DFT results

[DFT-HSE06] wurtzite GaN (P6₃mc), In atom occupying a Ga lattice site paired with a B atom occupying a Ga lattice site, charge +1, spin 1/2, about C1 symmetry, nucleus: Ga with 4 N at 1.93 to 1.95 Å, 1.93 Å from the atom with the most spin, the higher in isotropic coupling's size of 2 such: quadrupole coupling eQVzz/h of ⁶⁹Ga = 13.2 MHz, field-gradient asymmetry η = 0.04, net spin on the atom (in its Voronoi cell) = -0.005 electrons, net s spin on the atom (in its PAW sphere) = -0.006 electrons, net p spin on the atom (in its PAW sphere) = -0.011 electrons, net d spin on the atom (in its PAW sphere) = 0.009 electrons
[PBEsol on HSE06 geometries] alpha-Al₂O₃ (R-3c), Al vacancy defect paired with a Ga atom occupying an Al lattice site, charge 0, spin 3/2, about C1 symmetry, nucleus: Ga with 6 O at 1.87 to 2.06 Å, part of the defect, 2.03 Å from the atom with the most spin (remark: a state with opposed spins is lower; the ground state is unsure): quadrupole coupling eQVzz/h of ⁶⁹Ga = 12.8 MHz, net spin on the atom (in its Voronoi cell) = -0.002 electrons
[DFT-HSE06] InGaZnO4 (P2/m), Li on Zn's site next to Sn on Ga's site, Ga and Zn ordered in rows, charge +1, spin 1/2, about C1 symmetry, nucleus: Ga with 5 O at 1.86 to 2.10 Å, 1.98 Å from the atom with the most spin: quadrupole coupling eQVzz/h of ⁶⁹Ga = 24.1 MHz, field-gradient asymmetry η = 0.49, net spin on the atom (in its Voronoi cell) = -0.010 electrons, net s spin on the atom (in its PAW sphere) = -0.004 electrons, net p spin on the atom (in its PAW sphere) = -0.009 electrons, net d spin on the atom (in its PAW sphere) = -0.001 electrons
[DD-PBE0 on HSE06 geometries] beta-Ga₂O₃, W atom occupying a Ga lattice site, charge 0, spin 3/2, on the Ga site with 6 O at a mean 2.00 Å, about Cs symmetry, nucleus: Ga with 4 O at 1.82 to 1.86 Å, 3.4 Å from the atom with the most spin, mean of 2 alike: quadrupole coupling eQVzz/h of ⁶⁹Ga = 18.9 MHz, net spin on the atom (in its Voronoi cell) = 0.006 electrons